Calculated properties

r2SCAN meta-GGA gives Co substituting for Y in Y3Al5O12 garnet (remark: this charge state isn't settled) a shortest Co–O bond length, q = +3 of 1.87 Å, a displacement of Co from the lattice site in charge state +3 of 0.72 Å, a shortest Co–O bond length, q = +2 of 1.91 Å, a displacement of Co from the lattice site in charge state +2 of 0.68 Å, a shortest Co–O bond length, q = +1 of 2.04 Å and a displacement of Co from the lattice site in charge state +1 of 0.42 Å.
DD-RSH-CAM gives Co substituting for Al in rhombohedral LaAlO3 (remark: this charge state isn't settled) a shortest Co–O bond length, q = +4 of 1.78 Å, a displacement of Co from the lattice site in charge state +4 of 0.28 Å, a shortest Co–O bond length, q = +2 of 1.88 Å, a displacement of Co from the lattice site in charge state +2 of 0.05 Å, a shortest Co–O bond length, q = 0 of 1.92 Å and a displacement of Co from the lattice site in charge state 0 of 0.00 Å.